First-principles data

At the r²SCAN+rVV10 level, 2H-WS2 (P63/mmc) shows a vacuum level difference across the freestanding monolayer of 0.00 eV.
According to r²SCAN+rVV10, tetragonal SnS2 (P42/nmc) has a vacuum level difference across the freestanding monolayer of 0.00 eV.
At the r²SCAN+rVV10 level, hexagonal HfS2 (P63/mmc) shows a vacuum level difference across the freestanding monolayer of 0.00 eV.